Calculated properties

Al$_2$O$_3$(0001) (α phase, bare surface), etch step *Al + *OH + HCl(g) → *Al-Cl + H2O(g) (HCl turning OH into H2O; once the site has reacted with 1 HCl), 1.37 nm² cell by rev-vdW-DF2//r2SCAN+rVV10 (remark: not checked against measurements; a barrierless path may exist; the barrier may be largely the molecule's release from another site) → intrinsic activation energy (relative to the adsorbed reactant) 0.50 eV, TS energy relative to separated reactants -0.33 eV, E$_a$,rev (from the adsorbed products) 0.62 eV, overall energy barrier, desorption included (largest energy rise from any state to any later state) 1.39 eV
hydrogen-terminated germanium (110) with one Ge-H bond per top-layer atom, etch step (*Ge)(*GeH)2GeH + H2O(g) + NH3(g) → (*Ge)(*GeH)2Ge(OH) + H2(g) + NH3(g) (H2O replacing H, with NH3 as the proton's relay), 1.36 nm² cell by RPBE//r2SCAN+rVV10 (remark: r2SCAN+rVV10 missed its lab check on barriers) → energy barrier from the adsorbed reactants to the transition state 1.82 eV, barrier height relative to the separated reactants 1.66 eV, reverse barrier height measured from the adsorbed product state 1.56 eV
H-covered pseudomorphic Si$_{0.5}$Ge$_{0.5}$(001)-2×1 with the in-plane lattice of Si, film strain −2.0%, reaction PH3(g) + H* → PH2* + H2(g) (exchange with a surface group; the two bonds swap partners) at a surface Si atom, 2.36 nm² cell by HSE06-D3(BJ)//r2SCAN+rVV10 (remark: not checked against measurements; one random arrangement of the alloy) → activation barrier from the adsorbed state 2.15 eV, transition state energy with respect to the isolated reactants 1.82 eV, activation energy of the reverse reaction starting from the adsorbed products 2.24 eV, overall activation energy, largest rise from any state to a later one, with desorption included 2.15 eV
OH-covered amorphous SiO$_2$ (4.1 nm⁻²), etch step (*O)SiF3 + HCl(g) → *OH + SiClF3(g) (HCl breaking the last Si-O back bond; once the site has reacted with 1 HF), at a site where one Si atom starts bonded to F at 1.56, F at 1.57, F at 1.57, O at 1.59 Å, 1.45 nm² cell by HSE06-D3(BJ)//r2SCAN+rVV10 (remark: r2SCAN+rVV10 missed its lab check on barriers; one patch of a glass that a learned potential made; one site of one small amorphous model; the surface is metastable, as it has a lower form) → intrinsic activation energy (relative to the adsorbed reactant) 1.35 eV, TS energy relative to separated reactants 1.01 eV, E$_a$,rev (from the adsorbed products) 0.98 eV
amorphous Si3N4 with 4.3 F and 4.3 NH per nm², reaction BuSH → SBu* + H* (by S-H scission, opening one of the surface's Si-N bonds; BuSH = butanethiol), 1.16 nm² cell by rev-vdW-DF2//r2SCAN+rVV10 (remark: r2SCAN+rVV10 missed its lab check on barriers; its edge-sharing tetrahedra may be unusually reactive; one patch of a glass that a learned potential made; the slab has a lower form) → E$_a$ from the adsorbed state 0.92 eV, TS energy relative to separated reactants 0.28 eV
otherwise H-passivated Si(001)-2×1 surface, reaction GeH4(g) → GeH3* + H* (dissociative adsorption) at the two atoms of one dimer (bare Si and bare Si), 2.36 nm² cell by HSE06-D3(BJ)//r2SCAN+rVV10 with a ωB97M-V cluster correction (remark: r2SCAN+rVV10 missed its lab check on barriers) → activation barrier from the adsorbed state 0.41 eV, transition state energy with respect to the isolated reactants 0.03 eV, activation energy of the reverse reaction 2.60 eV, effective energy barrier (largest climb from any state to any later state on the path) 0.41 eV
4H-SiC(0001) with H on all other sites, reaction H(g) + CH3* → CH4(g) (abstraction by a radical) at a surface Si atom, a neighbouring Si bears H, 0.98 nm² cell by RPBE//r2SCAN+rVV10 (remark: r2SCAN+rVV10 missed its lab check on barriers) → activation barrier from the adsorbed state 0.78 eV, transition state energy with respect to the isolated reactants 0.80 eV, activation energy of the reverse reaction starting from the adsorbed products 2.15 eV
bare Au(111) facet, reaction SiMe3(NMe2) → SiMe3* + NMe2* (dissociative adsorption), 1.16 nm² cell by r2SCAN+rVV10 (remark: this method missed its lab check on barriers) → activation barrier from the adsorbed state 1.93 eV, transition state energy with respect to the isolated reactants 0.93 eV, effective energy barrier (largest climb from any state to any later state on the path) 1.93 eV
clean (110) surface of GaAs, reaction Hf(NMe2)4 → Hf(NMe2)3* + NMe2* (dissociative adsorption), 1.35 nm² cell by rev-vdW-DF2//r2SCAN+rVV10 (remark: r2SCAN+rVV10 missed its lab check on barriers; the saddle may be that of another motion) → activation barrier from the adsorbed state 0.71 eV, transition state energy with respect to the isolated reactants -0.75 eV, activation energy of the reverse reaction 0.10 eV, effective energy barrier (largest climb from any state to any later state on the path) 0.71 eV
AlN(0001), with NH2 on three in four of the top Al atoms and NH3 on the rest, reaction N-H* + Ru(cymene)(chd) → N-Ru(cymene)(chd·H)* (Ru(cymene)(chd) = (1,3-cyclohexadiene)(p-cymene)ruthenium), 1.00 nm² cell by r2SCAN+rVV10 (remark: this method missed its lab check on barriers; a higher saddle may lie on the way; a lower path may exist; crowded by its periodic images; the polar slab has an unscreened field) → E$_a$ from the adsorbed state 2.23 eV, TS energy relative to separated reactants 1.35 eV
W (110), bare, reaction Mo(C6H6)2 → C12H11Mo* + H* (by C-H scission) at a full inhibitor layer of butanethiol (bound by BuSH → C4H9* + S* + ½ H2; 2.7 per nm²), 1.48 nm² cell by optB88-vdW//r2SCAN+rVV10 (remark: not checked against measurements; from a constrained structure, not a true saddle; the inhibitors move aside, over an unknown barrier; the top may be a constrained point on the way into the layer; the true top may be higher) → E$_a$ from the adsorbed state 1.77 eV
Si$_{40}$O$_{40}$N$_{18}$C$_{10}$H$_{14}$ model of amorphous SiOCN with 11 at.% hydrogen, reaction Si-N + H2 → Si-H + H-N of one molecule with one Si-N bond, at the bond with the lowest transition state found by rev-vdW-DF2 on r2SCAN+rVV10 geometries (remark: barely checked against measurements; the glass is a bond-switching model; probably about 0.2 eV too low, to judge by coupled cluster on molecules) → ΔE‡ relative to the molecule's lowest minimum beside the bond 1.90 eV
bare Ru(0001), reaction MeSH → CH3S* + H* (MeSH = methanethiol), 1.01 nm² cell by optB88-vdW//r2SCAN+rVV10 (remark: r2SCAN+rVV10 missed its lab check on barriers) → E$_a$ from the adsorbed state 0.22 eV, TS energy relative to separated reactants -1.25 eV
amorphous TiO$_2$ with 4.1×10¹⁴ OH/cm², reaction O-H* + Ru(C6H6)(chd) → O-Ru(chd)(C6H6·H)* (Ru(C6H6)(chd) = (benzene)(1,3-cyclohexadiene)ruthenium), 1.46 nm² cell by r2SCAN+rVV10 (remark: this method missed its lab check on barriers; a lower path may exist; one patch of a glass that a learned potential made) → E$_a$ from the adsorbed state 1.37 eV, TS energy relative to separated reactants 0.25 eV